We ran hybrid DFT (HSE06) on the P_i⁰ defect in ordered AlP0.8Sb0.2 (I-4, #82) (simulation box of 40 atoms) and found that its largest shift of a host atom is 0.739 Å.
When the Zr_Cr defect (12-fold site) in A15 chromium (1 out of 32) is calculated with N12 (remark: doubtful: it includes the strain energy of another functional's geometry), the substitution energy is 2.1 eV.
We ran BEEF-vdW on the Ga_Zn defect in As2Pd7Sb2Zn (C2/m, #12) (1 out of 4) and found that its density of states within about 0.4 eV of the Fermi level is 0.422 states/eV per atom.
We ran DFT (r2SCAN) on CPbSn2 (Pmn21, #31) and found that its mean distance from Sn to its nearest neighbour is 2.190 Å.
We ran SevenNet-0 (machine-learned potential) on the Vac_Sb⁰ defect (site 2 of 4) in Al7As4GaSb4 (R3m, #160) (pure-element reservoirs, 48-atom supercell) and found that its defect formation energy is 1.6 eV.
When the Vac_Se⁰ defect in Br2F4Rb2Se (I4/mmm, #139) (pure-element reservoirs, 36-atom supercell) is calculated with DFT (PBEsol), the defect formation energy is 3.4 eV.
When the Al_Mg defect (11-fold site) in Ag2CuMg4 (R-3m, #166) (1 out of 16) is calculated with DFT (r2SCAN), the substitution energy is 0.0 eV.
When a (010)-oriented surface of Hg3SSe2 (Cc, #9) (t_film = 19.3 Å) is calculated with DFT (PBEsol), the ionization potential is 5.3 eV.
When the Vac_P⁰ defect in HfLaP2 (R-3m, #166) (simulation box of 28 atoms) is calculated with DFT (PBEsol), the density of states within about 0.4 eV of the Fermi level is 0.392 states/eV per atom.
We ran WC on B2 barium telluride and found that its computed widest gap near the Fermi level is 0.727 eV and its computed gap between filled and empty levels is 0.727 eV.
When a slab cut parallel to the (100) plane of AgAl2Cu4 (around 8 Å in thickness, indices relative to the ordered structure's axes, outermost Ag exchanged for Ir) is calculated with DFT (PBEsol), the work function is 4.4 eV.
We ran r2SCAN+rVV10 on Ge substituting for Al (site 4 of 4) in TiNb2Al9 (Fmmm) (1 in 27) and found that its density of states within about 0.4 eV of the Fermi level is 0.242 states/eV per atom.
When a (11-20)-oriented surface of C4Mo2TaW (P3m1, #156) (t_film = 5.8 Å) is calculated with DFT (LDA) (remark: doubtful: it includes the strain energy of another functional's geometry), the surface energy is 3.9 J/m².
When the Vac_Cu⁰ defect (2-fold site) in AlCu4In3O8 (C2/m, #12) (simulation box of 32 atoms) is calculated with hybrid DFT (HSE06), the computed widest gap near the Fermi level is 1.384 eV, the computed gap between filled and empty levels is 0.000 eV, the net spin moment of the cell is 1 μB and the largest spin moment on one atom is 0.310 μB.
When a (10-10)-oriented surface of GaNTi2 MAX phase (t_film = 5.2 Å) is calculated with DFT (PBEsol), the density of states within about 0.2 eV of the Fermi level is 0.738 states/eV per atom.
When the Ge_Fe defect in cubic perovskite strontium ferrate(IV) (doped with 25% germanium) is calculated with r2SCAN+rVV10, the density of states within about 0.4 eV of the Fermi level is 0.109 states/eV per atom, the spin polarisation near the Fermi level is 64.66 %, the net spin moment of the cell is 12 μB and the largest spin moment on one atom is 3.350 μB.
We ran DFT (PBEsol) on the In_Al defect (site 2 of 4) in Al4C6HfZr2 (R3m, #160) (1 out of 16) and found that its density of states within about 0.4 eV of the Fermi level is 0.150 states/eV per atom.
We ran DFT (PBEsol) on CuNaRbSb (P21/m, #11) and found that its bulk modulus is 24 GPa.
When a (100)-oriented surface of B2CRh2Y (I4/mmm, #139) (t_film = 5.6 Å) is calculated with DFT (LDA) (remark: doubtful: it includes the strain energy of another functional's geometry), the surface energy is 2.4 J/m².
When Hf2N2Ti (C2/m, #12) is calculated with hybrid DFT (HSE06), the density of states within about 0.4 eV of the Fermi level is 0.290 states/eV per atom.
When the Ge_In defect in InIr2Nb2 (P4/mbm, #127) (1 out of 6) is calculated with DFT (PBEsol), the substitution energy is 0.4 eV.
We ran DFT (r2SCAN) on Mg2GeSi2O8 (C2/m) (remark: doubtful) and found that its hole mass (harmonic mean over directions) is 6.244 m_e.
When a neutral Al interstitial in YGa6AlN8 (P-42m) (32-atom cell, from the pure elements) is calculated with MACE-MPA-0 (machine-learned potential) (remark: doubtful), the defect formation energy is 2.4 eV.
We ran r2SCAN+D3(BJ) on the Mg_i⁰ defect in BiInMg14 (P4/mmm, #123) (simulation box of 32 atoms) and found that its density of states within about 0.4 eV of the Fermi level is 0.384 states/eV per atom.